{"formula": "Hg2PCl", "sg": "R3m, no. 160", "xc": "PW91", "remark": "doubtful: it includes the strain energy of another functional's geometry", "ΔH_f [eV/atom]": -0.14}
{"formula": "Ta-W-Co-Ni compound TaW2Co8Ni", "sg": "Pmm2, no. 25", "xc": "MACE-MPA-0 (machine-learned potential)", "ΔH_f [eV/atom]": -0.12}